Calculated properties

r²SCAN with the gap of HSE06, with independent particles gives CaSiSr (#62) a k (film, λ = 193 nm) of 1.46 and a film refractive index at 193 nm of 1.13.